{"compound": "hydroxylated α-cristobalite SiO2(101) (4.9 OH/nm², single silanols)", "system": "etch step (*O)2GeF2 + HCl(g) → (*O)GeClF2 + *OH (HCl breaking the Ge-O back bond; once the site has reacted with 1 HF; Ge in place of the reacting Si atom), 1.63 nm² surface cell", "method": "r2SCAN+rVV10", "remark": "charges from the smooth valence density", "sum of the Bader charges of the atoms from the gas phase (products adsorbed) [e]": 0.21}